We ran PET-OMat-S (machine-learned potential) on a neutral vacant antimony site (Vac_Sb) (site 3 of 3) in Al₆P₂AsSb₃ (Pmm2) (supercell size: 48 atoms, reference: pure elements) and found that its formation energy is 2.58 eV.
We ran DFT (PBEsol) on a neutral O interstitial in Ta2NbC3 (I4/mmm) (30-atom cell, from the pure elements) and found that its formation energy is 1.93 eV.